Simulation summary

Formula, System, Theory, Remark, "Integrated IR absorption intensity per cell, polarised along the surface normal [km/mol]"
β-Si3N4(0001) with 6.0 NH2 and 6.0 NH per nm², "band of the symmetric C-H stretch of CH3 bonded to O (3 modes per cell) at the reacting site after the step N-H* + Hf(OMe)4 → N-Hf(OMe)3* + MeOH, 1.5 nm² cell", PBEsol, not checked against measurements; the product may have lower forms, 110